DFT results

compound & symmetry & system & theory & remark & interaction energy of the pair (negative for attraction) [eV] \\
\hline
niobium aluminum boride (Nb7AlB6) & P-1, No. 2 & distant dopant pair & HSE06 hybrid DFT & doubtful: it includes the strain energy of another functional's geometry & -0.302 \\
Cd2Al7GeAs8S2 & Cm, No. 8 & distant dopant pair & r²SCAN+D3(BJ) & doubtful: the reference from which the result counts may be unsound & -0.009 \\